We ran rev-vdW-DF2 on SiHCl2 adsorbate on CoSi2(111), Si-terminated and found that its shortest adsorbate-to-substrate Si–Co bond distance is 2.31 Å, its d_min(Si_ads-Si_surf) is 2.86 Å, its chlorine–silicon bond length in the adsorbate is 2.11 Å and its silicon–hydrogen bond length in the adsorbate is 1.50 Å.